Formula, Space group, System, Theory, Remark, Ea for diffusion at constant cv [eV]
TaN (tantalum nitride), P6̄2m, "vacancy-assisted Si migration, on Ta's site, paired with a vacancy of Ta", RPBE on r2SCAN geometries, the same calculation in r2SCAN missed its lab check; may not be converged with the cell's size, 4.01
AuAl₂ (purple plague), Fm3̄m, "vacancy-assisted La migration, on Al's site, paired with a vacancy of Al", DFT-r2SCAN, this method missed its lab check; an upper bound, -0.41
NbN (niobium nitride), P6̄m2, "vacancy-assisted Sn migration, on N's site, paired with a vacancy of N", optB86b-vdW on r2SCAN geometries, the same calculation in r2SCAN missed its lab check; an upper bound, 3.20
OsAl, Pm3̄m, "vacancy-assisted Na migration, on Al's site, paired with a vacancy of Al", RPBE on r2SCAN geometries, "the same calculation in r2SCAN missed its lab check; a lower, disordered structure isn't counted", 2.60
RuTi, Pm-3m, "In migration by the vacancy mechanism, on Ru's site, paired with a vacancy of Ru", RPBE on r2SCAN geometries, the same calculation in r2SCAN missed its lab check; a structure wasn't relaxed in its final electronic state; an upper bound, 3.77
NbAl₃ (niobium trialuminide), I4/mmm, "vacancy-assisted Ga migration, on Al's site, paired with a vacancy of Al", RPBE on r2SCAN geometries, the same calculation in r2SCAN missed its lab check, 0.95
ScAl, Pm-3m, "Pt migration by the vacancy mechanism, on Al's site, paired with a vacancy of Al", RPBE on r2SCAN geometries, "the same calculation in r2SCAN missed its lab check; the whole cell distorts, so it may depend on the cell's size; an upper bound", 2.18
HfN (hafnium nitride), Fm3̄m, "vacancy-assisted Pd migration, on Hf's site, paired with a vacancy of Hf", optB86b-vdW on r2SCAN geometries, the same calculation in r2SCAN missed its lab check, 2.99
WC (tungsten carbide), P6̄m2, "vacancy-assisted Cr migration, on W's site, paired with a vacancy of W", optB86b-vdW on r2SCAN geometries, the same calculation in r2SCAN missed its lab check, 3.76
IrAl, Pm3̄m, "vacancy-assisted Mg migration, on Al's site, paired with a vacancy of Al", RPBE on r2SCAN geometries, the same calculation in r2SCAN missed its lab check, 2.56
Ti₅Si₃ (pentatitanium trisilicide), P6₃/mcm, "vacancy-assisted La migration, on Ti's site, paired with a vacancy of Ti", DFT-r2SCAN, this method missed its lab check; an upper bound, 2.51
Mo₂C (dimolybdenum carbide), Pbcn, "vacancy-assisted Hf migration, on Mo's site, paired with a vacancy of Mo, axes a < c < b", RPBE on r2SCAN geometries, the same calculation in r2SCAN missed its lab check, 2.56